At the r²SCAN level, LiCa2AgCl6 (space group R3, no. 146) shows a formation energy from the elements of -2.17 eV/atom.
At the N12 level, Hf2InGa (space group Amm2) shows a formation energy from the elements of -0.33 eV/atom.
At the LDA level, ZrAl2Ge (space group I4/mmm, no. 139) shows a formation energy from the elements of -0.51 eV/atom.
At the HSE06 level, GaGeSb2 (space group R-3m, no. 166) shows a formation energy from the elements of 0.13 eV/atom.
According to r²SCAN, Fr2PdPtO4 (space group Amm2) has a formation energy from the elements of -0.96 eV/atom.
According to PET-OMat-S (machine-learned potential), Ca2Rh3Zn (space group R-3m, no. 166) has a formation energy from the elements of -0.46 eV/atom.
According to optB88-vdW, Ca2In3GaTe8 (space group Pm, no. 6) (remark: doubtful: it includes the strain energy of another functional's geometry) has a formation energy from the elements of -0.67 eV/atom.
At the r²SCAN level, MgScTa (space group P3m1, no. 156) shows a formation energy from the elements of 0.16 eV/atom.
According to r²SCAN, Ga2SbN2As (space group P3m1, no. 156) has a formation energy from the elements of 0.21 eV/atom.
At the WC level, Sc3MoSn2N2 (space group P3m1, no. 156) (remark: doubtful: it includes the strain energy of another functional's geometry) shows a formation energy from the elements of -1.14 eV/atom.
According to PET-OMat-S+D3(BJ) (machine-learned potential), LaMoN3 (space group Pmc21) (remark: doubtful: it relaxed to a cell whose proportions differ from the given one's by over 8%) has a formation energy from the elements of -1.08 eV/atom.
According to PBEsol, HfTiVN3 (space group P3m1, no. 156) has a formation energy from the elements of -1.61 eV/atom.
At the RPA@r²SCAN level, GaB4N4Sb (space group Imm2, no. 44) shows a formation energy from the elements of -0.20 eV/atom.
At the HSE06 level, Ga3AlBAs5 (space group R3m, no. 160) (remark: doubtful: it includes the strain energy of another functional's geometry) shows a formation energy from the elements of -0.29 eV/atom.
According to MACE-MPA-0 (machine-learned potential), CuAl5O8 (space group F-43m, no. 216) has a formation energy from the elements of -2.78 eV/atom.
At the RPA@r²SCAN level, NbWPt2 (space group Pmmm, no. 47) shows a formation energy from the elements of -0.44 eV/atom.
At the PET-OMat-S (machine-learned potential) level, AgNiCu2 (space group Pmm2) shows a formation energy from the elements of 0.11 eV/atom.
According to HSE06, TiNbSnC (space group P63mc) has a formation energy from the elements of -0.70 eV/atom.
At the r²SCAN level, GaAl3As3Sb (space group Pmm2, no. 25) shows a formation energy from the elements of -0.47 eV/atom.
At the HSE06 level, Ca2Au4ZnGaIn2 (space group C222) shows a formation energy from the elements of -0.50 eV/atom.
According to RPA@r²SCAN, Ti3Al (space group I4/mmm) has a formation energy from the elements of -0.25 eV/atom. Experiment gives Ti3Al (P63/mmc) a formation enthalpy of -100.4 kJ/mol (300 K).
According to r²SCAN+rVV10, MgGeZn2O4 (space group Pmm2, no. 25) has a formation energy from the elements of -1.74 eV/atom.
At the vdW-DF-cx level, TiPdAu (space group I4mm, no. 107) shows a formation energy from the elements of -0.63 eV/atom.
At the revTPSS level, Zr2TiSiO8 (space group Imm2) (remark: doubtful: it includes the strain energy of another functional's geometry) shows a formation energy from the elements of -3.04 eV/atom.